Task: estimate the r2SCAN result for hafnium on the titanium site (Hf_Ti) in TiRuAl5 (P4/mmm) (1/4 substitution).
Answer: substitution energy -0.14 eV

Q: What does r2SCAN give for Cu substituting for Ti in Ti2Ag (I4/mmm) (1 in 18)?
A: The substitution energy is 0.70 eV.

Task: estimate the r2SCAN result for P substituting for C (site 1 of 4) in Ge7Si5C4 (P1) (1 in 8).
Answer: substitution energy -1.21 eV

Q: What does HSE06 give for nickel on the aluminum site (Ni_Al) in double perovskite strontium aluminum niobate (1/4 substitution) (remark: doubtful: it includes the strain energy of another functional's geometry)?
A: The substitution energy is 6.05 eV.

Task: estimate the PBEsol result for tantalum on the zirconium site (Ta_Zr) (4-fold site) in Zr4GaC2 (Cmcm) (1/24 substitution).
Answer: substitution energy 0.86 eV

Q: What does PBEsol give for silver on the zinc site (Ag_Zn) in Sr2ZnTeO6 (C2/m) (1/4 substitution)?
A: The substitution energy is 3.71 eV.

Task: estimate the PBEsol result for sodium on the palladium site (Na_Pd) in delafossite PdCoO2 (1/7 substitution).
Answer: substitution energy -0.43 eV

Task: estimate the rVV10 result for selenium on the sulfur site (Se_S) in AuAg2S2 (I4/mmm) (1/10 substitution).
Answer: substitution energy 0.26 eV

Task: estimate the PBEsol result for arsenic on the antimony site (As_Sb) (next to 3 Al and 1 Ga) in ordered Ga0.25Al0.75Sb (Pmm2) (1/16 substitution).
Answer: substitution energy -0.42 eV

Q: What does SevenNet-0 (machine-learned potential) give for gallium on the manganese site (Ga_Mn) in orthorhombic MnAl6 (1/4 substitution)?
A: The substitution energy is 1.95 eV.

Q: What does r2SCAN give for chlorine on the selenium site (Cl_Se) in Cu3NbSeTe3 (R3m) (1/4 substitution)?
A: The substitution energy is 1.04 eV.

Q: What does r2SCAN+D3(BJ) give for Se substituting for O (site 3 of 3) in WAlO4 (C2/m) (1 in 24) (remark: doubtful: it includes the strain energy of another functional's geometry)?
A: The substitution energy is 7.91 eV.

Task: estimate the r2SCAN result for palladium on the tantalum site (Pd_Ta) in wolframite-type gallium orthotantalate (1/4 substitution).
Answer: substitution energy 10.93 eV

Q: What does HSE06 give for cadmium on the zinc site (Cd_Zn) (site 1 of 3) in RhPd4Zn5 (P4/mmm) (1/20 substitution) (remark: doubtful: it includes the strain energy of another functional's geometry)?
A: The substitution energy is 0.58 eV.

Q: What does PBEsol give for tellurium on the selenium site (Te_Se) in Ga2SSe2 (Imm2) (1/18 substitution)?
A: The substitution energy is 0.62 eV.

Task: estimate the mBEEF result for hafnium on the yttrium site (Hf_Y) (next to 6 S) in Y6Se2S3 (C2/m) (1/18 substitution) (remark: doubtful: it includes the strain energy of another functional's geometry).
Answer: substitution energy 2.42 eV

Task: estimate the r2SCAN+rVV10 result for Ni substituting for Ag in LaAgCdP2 (P3m1) (1 in 9).
Answer: substitution energy 0.38 eV

Q: What does r2SCAN give for palladium on the nickel site (Pd_Ni) (site 1 of 3) in Mg3Ni5O8 (R-3m) (1/10 substitution) (remark: not the ground state; doubtful: the cells may be in different spin or electronic states, so their differences needn't come from the stated change)?
A: The substitution energy is 1.94 eV.

Q: What does BEEF-vdW give for arsenic on the silicon site (As_Si) in Hf2PdSi2 (Immm) (1/16 substitution)?
A: The substitution energy is 0.34 eV.

Q: What does r2SCAN+D3(BJ) give for tin on the gallium site (Sn_Ga) in GaAl2P3 (P31m) (1/6 substitution)?
A: The substitution energy is 1.96 eV.

Task: estimate the PET-OMat-S (machine-learned potential) result for silicon on the antimony site (Si_Sb) in Ti3Sb (I4/mmm) (1/9 substitution).
Answer: substitution energy -0.32 eV

Task: estimate the PET-OMat-S (machine-learned potential) result for nitrogen on the carbon site (N_C) in YCoC (P4_2/mmc) (1/8 substitution).
Answer: substitution energy -1.97 eV

Q: What does PET-OMat-S (machine-learned potential) give for Cl substituting for Se (next to 1 Mn, 1 Nb and 2 V) in NbVMnSe4 (P1) (1 in 16)?
A: The substitution energy is -0.22 eV.

Q: What does r2SCAN+D4 give for mercury on the zinc site (Hg_Zn) (site 3 of 3) in MgCd2Zn3Te6 (Pm) (1/12 substitution) (remark: doubtful: it includes the strain energy of another functional's geometry)?
A: The substitution energy is 0.65 eV.

Task: estimate the BEEF-vdW result for As substituting for Si (3-fold site) in Hf2Ni2Si3 (P21/m) (1 in 12) (remark: doubtful: it includes the strain energy of another functional's geometry).
Answer: substitution energy 0.96 eV

Task: estimate the PBEsol result for Ir substituting for Sr in infinite-layer SrCuO2 (P4/mmm) (1 in 8).
Answer: substitution energy 6.96 eV

Q: What does HSE06 give for Sb substituting for Ge (5-fold site) in LaNiGe3 (I4mm) (1 in 15)?
A: The substitution energy is 0.58 eV.

Task: estimate the PBEsol result for zirconium on the silver site (Zr_Ag) in delafossite silver indium oxide (R-3m) (1/16 substitution).
Answer: substitution energy -2.19 eV

Task: estimate the HSE06 result for cesium on the barium site (Cs_Ba) in Ba2Nb5O9 (P4/mmm) (1/4 substitution).
Answer: substitution energy 2.54 eV

Task: estimate the optPBE-vdW result for Ge substituting for As in In3AlAsSb3 (Amm2) (1 in 4).
Answer: substitution energy 0.93 eV

Task: estimate the r2SCAN+SOC result for tin on the silicon site (Sn_Si) in ZrCo3Si2 (P6/mmm) (1/12 substitution) (remark: doubtful: it includes the strain energy of another functional's geometry).
Answer: substitution energy 2.81 eV

Q: What does r2SCAN+rVV10 give for chlorine on the fluorine site (Cl_F) (next to 2 Co) in Ag2CoAlF7 (Imma) (1/28 substitution) (remark: doubtful: it includes the strain energy of another functional's geometry)?
A: The substitution energy is 1.59 eV.